DFT results

Calculations on gaseous MoCpCl2⁺ (triplet, cation of: dichloro(cyclopentadienyl)molybdenum) with ωB97X-D3(BJ) yield a shortest Mo–C bond length (central atom to ligand) of 2.273 Å, a max. central atom-ligand distance d(Mo-C) of 2.331 Å, a Mo(center)–Cl(ligand) distance of 2.210 Å, an angle subtended at Mo by two Cl atoms of 117 deg, a minimum chlorine–molybdenum–cyclopentadienyl angle of 120 deg and a maximum Cl–Mo–Cp_cent angle of 123 deg.

Calculations on an H atom (of a hydroxyl; nearest O at 0.977 and 2.10 Å; its O has In at 2.17 Å (which has 5 O), In at 2.32 Å (6 O), In at 2.43 Å (5 O)) at an O vacancy holding two H (charge +2; as one H on metal and a hydroxyl; the missing O was bonded to 3 In; nearest metals In at 2.1 Å, In at 2.5 Å, Zn at 2.8 Å, In at 2.9 Å and Zn at 3.4 Å) in amorphous phase of In-Ga-Zn-O with 4:2:3 cation stoichiometry with HSE06 on r2SCAN geometries (remark: such values missed their lab check, which had only other elements; a learned potential made the glass) yield a C_Q(²H) of 0.264 MHz and an asymmetry parameter of the nuclear quadrupole interaction of 0.03.

Calculations on the reaction H* + H* → H2(g) (recombinative desorption) at the two atoms of one dimer (Ge-H and Ge-H) on H-covered Si(001)-2×1, with its top layer of Ge (2.36 nm² cell) with HSE06-D3(BJ)//r2SCAN+rVV10 (remark: r2SCAN+rVV10 missed its lab check on barriers) yield an activation energy barrier (E_a) of 2.31 eV and a barrier for the back reaction of the adsorbed products of 0.88 eV.

Calculations on an Ag-on-Ti substitution in rutile TiO2 (net spin 0 μB at charge -1 and 1 μB at charge -2, in a metastable form at charge -2) with HISS (remark: the spin is unsure; a lower electronic state was found; depends on the cell's size; such barriers missed their lab check, and real ones can be far lower) yield a classical barrier to electron trapping by the defect in charge state -1, from configuration-coordinate curves of 0.40 eV and an activation barrier for capture of an electron at charge -1, Marcus model of 0.41 eV.

With DFT-PBEsol, we obtain for Mo substitution for Co at the Σ11 (113)[1-10] symmetric tilt GB in fluorite CoSi2 (one solute atom per 0.94 nm²) (remark: not checked against measurements; the fracture surfaces are metastable) a Rice-Wang change in work of separation per solute atom, solute left in its as-cleaved position (negative if embrittling) of 0.39 eV.

With detailed balance with unit sticking on RPBE//rev-vdW-DF2, we obtain for MoO2I2 on Si-terminated Mo3Si(110) (remark: the same calculation in rev-vdW-DF2 missed its lab check on binding energies) a log₁₀ of the desorption rate coefficient in s⁻¹ at 200 °C of 0.8, a log₁₀ of the desorption rate coefficient in s⁻¹ at 300 °C of 3.9 and a log₁₀ of the desorption rate coefficient in s⁻¹ at 400 °C of 6.1.

With rev-vdW-DF2, we obtain for a subsurface N interstitial at the Ir(211) stepped surface (1.4 N atoms/nm², most stable site 2.15 to 4.3 Å deep) a z(N) − z(top atoms of clean surface) of -2.99 Å, a closest nitrogen–iridium contact distance of 1.91 Å and a partial charge on N from Bader analysis of -0.81 e.

Calculations on the gas-phase EI fragmentation pathway PtOBr2 + e⁻ → PtOBr + Br⁺ + 2e⁻ with ωB97M-V//ωB97X-D3(BJ) (remark: not checked against measurements; includes a large, rough spin-orbit shift; a ground state's spin is unsure; spin-contaminated) yield a 0 K thermochemical threshold energy of 13.33 eV.